With r²SCAN, we obtain for a tetragonal VTiCN(110) slab [P4/mmm] (6.2 Å thin film) a calculated band-gap energy of 0.0 eV. With optB88-vdW, we obtain for a neutral vacancy on the Nb sublattice in orthorhombic Nb₂TaCN₂ [Immm] (30-atom cell, chemical potentials of the pure elements) (remark: doubtful: it includes the strain energy of another functional's geometry) a formation energy E_f of 0.7 eV. With PET-OMAD-S (machine-learned potential), we obtain for a tetragonal NbP(110) slab [I4₁md] (3.5 Å thin film) a surface energy σ of 2.3 J/m². Calculations on a β-TaNO(010) slab (10.1 Å thin film) with HSE06@PBE yield an EA of 2.3 eV. Calculations on cubic YLa₃N₄ [Pm3̄m] with optB88-vdW (remark: doubtful: it includes the strain energy of another functional's geometry) yield an E_mix (ref. LaN and YN, both Fm3̄m) of 68.38 meV atom⁻¹. Calculations on the (111) surface of L12 Fe3Pt [Pm-3m] (6.4 Å film) with r²SCAN (remark: doubtful: it includes the strain energy of another functional's geometry) yield a surface energy σ of 2.0 J/m². Calculations on a neutral H interstitial in wurtzite AlN [P63mc] (48-atom cell) with GGA-PBE yield a total spin moment ms of the cell of 1 Bohr magnetons and a largest single-site spin moment (m_max) of 0.483 Bohr magnetons. Calculations on cubic ZrC with r2SCAN+D3(BJ)-ATM yield a bulk modulus B of 235 GPa. Experimentally, it has a bulk modulus of 223 GPa (cubic, polycrystal, 293 K).